DFT results

crystal, case, functional, remark, "log10 of the equilibrium fractional coverage by the intact molecule, ignoring reactions (250 °C)"
amorphous SiO2 with 4.1 OH/nm², "bis(2,4-dimethylpentadienyl)ruthenium adsorbed on a full inhibitor layer of acetic acid (bound by AcOH + OH* → C2H3O2* + H2O; 3.4 per nm²), 1.45 nm² cell, gas at 10 Pa", transition-state theory on optB88-vdW//r2SCAN+rVV10, not checked against measurements; one patch of a glass that a learned potential made; the slab has a lower form; with estimated vibrations, -6.1
pristine Cu(111), "bis(cyclopentadienyl)cobalt adsorbed on a full inhibitor layer of aniline (bound by aniline → C6H6N* + ½ H2; 5.4 per nm²), less one molecule per cell,, 1.48 nm² cell, gas at 10 Pa", transition-state theory on r2SCAN+rVV10, not checked against measurements; with estimated vibrations, -6.1